compound; space group; system; functional; remark; result
Ca3AlP3; Pnma; C on P's site, site 4c at 0.04 0.25 0.35, in the growth that favours it most; r2SCAN with HSE06 band edges; further charges may be stable; defect formation energy at mid-gap 1.86 eV
ZnGa2O4 spinel; -; (Ga_Zn + Zn_Ga) defect complex, charge: 0; r2SCAN; -; formation energy of a pair of neighbouring anti-site defects 0.61 eV
orthorhombic GeO2 (010) surface; Pna21; O termination above Ge, O and O; r2SCAN; -; "energy of occupied surface states above the valence band maximum 1.58 eV; average surface stress (fxx + fyy)/2 (positive in tension) 0.4 N/m"
orthorhombic PbIn2S4 (100) surface; Pnma; Pb termination above S, from the bulk band edges; HSE06; -; IP 5.67 eV
tetragonal LiGdCl4 (112) surface; I41/a; Cl termination above 2 Cl, from the bulk band edges; r2SCAN; -; electron affinity χ 4.54 eV
SnxW1−xS2 (x = 0.857); P-3m1; random solid solution; r2SCAN+rVV10; -; formation energy -0.52 eV per atom
triclinic Gd4Zr3O12 (111) surface; P-1; O termination above O and O, from the bulk band edges; r2SCAN; -; electron affinity χ 1.95 eV
Mn2RuSi; F-43m; neutral Ru vacancy, Ru-rich; r2SCAN; -; E_f 0.71 eV
Th2N2Te; I4/mmm; (101) surface, ending in Th over N; r2SCAN; -; surface energy σ 1.10 J m⁻²
hexagonal La3AgGeS7 (10-10) surface; P63; S termination above S and La; r2SCAN; -; vertical relaxation of surface sulfur (negative towards the centre of the slab) -0.03 Å
rhombohedral Ba2Ni2Si; R-3m; -; r2SCAN+rVV10; -; theoretical electronic band gap of a single layer 0.00 eV
α-quartz SiO2; -; K interstitial adjacent to substitutional Al on the Si site (K(i)–Al(Si)); HSE06; "the host may rearrange around Al_Si–K_i(-2); some electrons of Al_Si–K_i(-2) may be the host's own"; "metastable (-1/-2) CTL above the VBM 5.90 eV; metastable (-1/-2) CTL below the CBM 1.89 eV"
trigonal MgHgS2; P3m1; Hg on the Mg site (Hg(Mg)); r2SCAN with HSE06 band edges; -; "(+4/0) CTL above the VBM 0.03 eV; (+4/0) CTL below the CBM 1.70 eV"
monoclinic WO3; P21/c; substitutional Sn on the W site (Sn(W)); DD-RSH-CAM; -; "(-1/-2) CTL above the VBM 2.15 eV; (-1/-2) CTL below the CBM 1.82 eV"
tetragonal ZnCN2; I-42d; substitutional Si on the N site (Si(N)); r2SCAN with HSE06 band edges; further charges may be stable; "number of unpaired electrons in the +3 charge state 0.00; number of unpaired electrons in the +1 charge state 0.00; number of unpaired electrons in the 0 charge state 1; number of unpaired electrons in the -1 charge state 0.00"
tetragonal MoBe12 (110) surface; I4/mmm; a half layer of Be termination above 2 Be and 2 Be; r2SCAN; -; average surface stress (fxx + fyy)/2 (positive in tension) 2.3 N/m